When neutral Va_B in Ta₃B₄ [#71] is calculated with r2SCAN with the RPA's correction, the vacancy formation energy for the most electronegative species with RPA correction is 0.88 eV.
When neutral Va_O in CdZn₃O₄ [#215] is calculated with r2SCAN with the RPA's correction, the vacancy formation energy for the most electronegative species with RPA correction is 3.60 eV.
When a neutral Al vacancy in CrB-type ZrAl [Cmcm] is calculated with r2SCAN with the RPA's correction, the vacancy formation energy for the most electronegative species with RPA correction is 2.90 eV.